Simulation summary

## diamond-cubic germanium, aluminum substitutional next to a carbon substitutional (AlGe–CGe), at the measured lattice, charge -1, atom: Al with 1 C at 2.06 Å and 3 Ge at 2.50 to 2.51 Å, part of the defect
PBEsol ΔSCF on r²SCAN geometries results
remark: such values missed their lab check, which had only other elements; one k-point can split like atoms by about 0.3 eV
core-level Al 2p binding-energy shift (relative to Al on Ge's site at charge -1): 0.48 eV

## Al2O3 on (001)-oriented Si, Al atom (bonded to 5 O at 1.78 to 1.97 Å; 1.9 Å into the amorphous Al2O3 from the interface) in a stack
r²SCAN ΔSCF on HSE06 geometries results
remark: atoms' shifts narrowly missed their lab check; one small model of the interface; the frozen core made Al's shifts 12% off in test molecules
core-level Al 2p binding-energy shift (relative to the mean line inside the amorphous Al2O3): -0.09 eV

## wurtzite aluminum nitride in P63mc, nitrogen antisite on the aluminum site (NAl), charge +2, atom: Al with 4 N at 1.85 to 2.05 Å, 3.1 Å from the defect
HSE06 ΔSCF on r²SCAN geometries results
remark: such values missed their lab check, which had only other elements
core-level Al 2p binding-energy shift (relative to the perfect crystal): 1.26 eV

## Al2O3-covered Al0.25Ga0.75N(0001), Al atom (bonded to 3 N at 1.88 to 1.91 Å; 1.9 Å from the defect's centre; 6.0 Å into the Al0.25Ga0.75N from the interface at the Ga face (0001) of Al0.25Ga0.75N) at an N vacancy (charge 0; spin moment 1 μB; 6.1 Å into the Al0.25Ga0.75N from the interface at the N face (000-1) of Al0.25Ga0.75N) in a stack
PBEsol ΔSCF on HSE06 geometries results
remark: atoms' shifts narrowly missed their lab check; one small model of the interface; the glass has partly ordered; the mean of any spin-split line; includes a move of the unpaired electrons, which photoemission may not show; the frozen core made Al's shifts 12% off in test molecules
core-level Al 2p binding-energy shift (relative to the same atom without the defect): 0.18 eV

## amorphous Al2O3 on amorphous In3GaZn2O8, Al atom (bonded to 5 O at 1.79 to 1.94 Å; 2.3 Å from the defect's centre; 5.5 Å into the amorphous Al2O3 from the interface) at an O vacancy (charge 0; 4.2 Å into the amorphous Al2O3 from the interface) in a stack
PBEsol ΔSCF on HSE06 geometries results
remark: atoms' shifts narrowly missed their lab check; one small model of the interface; the frozen core made Al's shifts 12% off in test molecules
core-level Al 2p binding-energy shift (relative to the same atom without the defect): -0.20 eV
initial-state part of the Al 2p shift (relative to the same atom without the defect): -0.08 eV
final-state (screening) part of the Al 2p shift (relative to the same atom without the defect): -0.12 eV

## Al2O3 on As-terminated In0.5Ga0.5As(001), Al atom (bonded to 3 O at 1.78 to 1.91 Å and 1 As at 2.34 Å; 0.6 Å into the amorphous Al2O3 from the interface) in a stack
HSE06 ΔSCF results
remark: atoms' shifts narrowly missed their lab check; one small model of the interface; the alloy is an ordered stand-in; the frozen core made Al's shifts 12% off in test molecules
core-level Al 2p binding-energy shift (relative to the mean line inside the amorphous Al2O3): -0.98 eV

## Al2O3 on GaN(0001), Al atom (bonded to 4 O at 1.76 to 1.85 Å; 4.8 Å into the amorphous Al2O3 from the interface at the Ga face (0001) of GaN) in a stack
r²SCAN ΔSCF on HSE06 geometries results
remark: atoms' shifts narrowly missed their lab check; one small model of the interface; the glass has partly ordered; the frozen core made Al's shifts 12% off in test molecules
core-level Al 2p binding-energy shift (relative to the mean line inside the amorphous Al2O3): 0.38 eV

## alpha-Al2O3 in R-3c, C on O's site next to interstitial H, charge +3, atom: Al with 5 O at 1.79 to 1.92 Å and 1 H at 1.82 Å, 1.8 Å from the defect
PBEsol ΔSCF on r²SCAN geometries results
remark: such values missed their lab check, which had only other elements
core-level Al 2p binding-energy shift (relative to the perfect crystal): 1.42 eV

## W(110)/amorphous Al2O3/W(110) stack, Al atom (bonded to 5 O at 1.79 to 2.05 Å; 5.5 Å into the amorphous Al2O3 from the electrode's outer plane) in a stack
PBEsol ΔSCF on r²SCAN geometries results
remark: atoms' shifts narrowly missed their lab check; one small model of the interface; the stack has a lower, rebuilt form; the shift's zero is unsure by a few tenths of an eV; the frozen core made Al's shifts 12% off in test molecules
core-level Al 2p binding-energy shift (relative to the mean line 3 to 5.5 Å from the metal in the amorphous Al2O3): 0.44 eV
initial-state part of the Al 2p shift (relative to the mean line 3 to 5.5 Å from the metal in the amorphous Al2O3): 0.43 eV
final-state (screening) part of the Al 2p shift (relative to the mean line 3 to 5.5 Å from the metal in the amorphous Al2O3): 0.01 eV

## amorphous Al2O3 on an amorphous InGaZnO4 substrate, Al atom (bonded to 3 O at 1.72 to 1.77 Å and 1 N at 1.87 Å; bonded to the added N; 0.5 Å into the amorphous Al2O3 from the interface) at an O vacancy with added N (charge +1; 0.1 Å into the amorphous InGaZnO4 from the interface) in a stack
r²SCAN ΔSCF on HSE06 geometries results
remark: atoms' shifts narrowly missed their lab check; one small model of the interface; includes a wider rearrangement of the stack; the frozen core made Al's shifts 12% off in test molecules
core-level Al 2p binding-energy shift (relative to the mean line inside the amorphous Al2O3 without the defect): 0.35 eV

## wurtzite zinc oxide in P63mc, aluminum atom occupying a zinc lattice site next to a magnesium atom occupying a zinc lattice site (AlZn–MgZn), charge +1, atom: Al with 4 O at 1.79 Å, part of the defect
HSE06 ΔSCF on r²SCAN geometries results
remark: such values missed their lab check, which had only other elements
core-level Al 2p binding-energy shift (relative to Al on Zn's site at charge +1): 0.01 eV

## amorphous ZrO2 on an amorphous Al2O3 substrate, Al atom (bonded to 5 O at 1.79 to 2.04 Å; 1.7 Å from the defect's centre; 2.0 Å into the amorphous Al2O3 from the interface) at an O vacancy (charge +2; 0.3 Å into the amorphous Al2O3 from the interface) in a stack
PBEsol ΔSCF on HSE06 geometries results
remark: atoms' shifts narrowly missed their lab check; one small model of the interface; includes a wider rearrangement of the stack; atoms move off their sites; the defect has rebonded away from its first site; the frozen core made Al's shifts 12% off in test molecules; not converged with the cell's size
core-level Al 2p binding-energy shift (relative to the same atom without the defect): 0.33 eV
initial-state part of the Al 2p shift (relative to the same atom without the defect): 0.34 eV